Compound  Space group  Functional  Remark  Result
Y3Ru2Au  P4/mmm  vdW-DF3-opt1  -  density of states within about 0.4 eV of the Fermi level 0.506 states/eV per atom
P2SSe2  #71  r²SCAN  doubtful  density of states within about 0.4 eV of the Fermi level 0.310 states/eV per atom
In4SrBa3N4  #107  HSE  -  density of states within about 0.4 eV of the Fermi level 0.170 states/eV per atom; energy of mixing from SrInN and BaInN in the P4/nmm structure 13.91 meV/atom
Mo2WNbSi8  #123  GGA-PBEsol  -  density of states within about 0.4 eV of the Fermi level 0.201 states/eV per atom; shear modulus (Hill average) 176.9 GPa; Young's modulus (Hill average) 415.6 GPa; elastic constant C11 368.5 GPa; elastic constant C12 142.7 GPa; elastic constant C13 100.2 GPa
Mg2ScWS6  R3  GGA-PBEsol  -  density of states within about 0.4 eV of the Fermi level 0.395 states/eV per atom; shear modulus (Hill average) 39.34 GPa; Young's modulus (Hill average) 102.3 GPa; elastic constant C11 134.2 GPa; elastic constant C12 57.75 GPa; elastic constant C13 64.37 GPa
TiTe  #62  DFT-LDA  -  density of states within about 0.4 eV of the Fermi level 0.750 states/eV per atom
Sn2Ge5C  #35  GGA-PBEsol  -  density of states within about 0.4 eV of the Fermi level 0.194 states/eV per atom; shear modulus (Hill average) 36.39 GPa; Young's modulus (Hill average) 93.18 GPa; highest zone-centre vibration of the computed cell 485.1 cm⁻¹; Poisson's ratio (Hill average) 0.280; Vickers hardness (empirical estimate) 5.496 GPa
AuZnSr4  #123  HISS  -  density of states within about 0.4 eV of the Fermi level 0.989 states/eV per atom